## Cd2Zn5STe6 (R3m)
DFT-PBEsol results
formation enthalpy: -0.40 eV atom⁻¹

## CuAgIn4 intermetallic (P4/mmm)
WC results
formation enthalpy: -0.04 eV atom⁻¹

## Y2Pt2Te (yttrium platinum telluride) (P-6m2)
r2SCAN+rVV10 results
formation enthalpy: -1.24 eV atom⁻¹

## Ba2RuCuN (P4/mmm)
vdW-DF-cx results
formation enthalpy: -0.34 eV atom⁻¹